First-principles data

When an isolated Ta adatom at the A-type step (square microfacet) of Os(0001) is calculated with GGA-PBEsol, the E(step foot) − E(terrace) is -1.609 eV.